ScIn4GaN6 in P3 by DD-RSH-CAM → calculated largest gap near EF 2.041 eV, calculated electronic gap between occupied and empty levels 2.041 eV
strontium zirconium selenide (SrZrSe3) in Pnma, (010)-oriented surface, t_film = 7.9 Å by HISS (remark: doubtful: it includes the strain energy of another functional's geometry) → γ_surf 0.6 J m⁻²
AsSeCl in C2/m, atomically thin sheet, 3-layer by r²SCAN+D3(BJ) → calculated Eg (direct) 1.399 eV
Sr2MgPd3Ge4 in P-4m2, neutral antisite Mg on the Pd sublattice (5-fold site), 30 atoms/cell by AM05 → DOS within ~0.4 eV of EF 0.471 states/eV per atom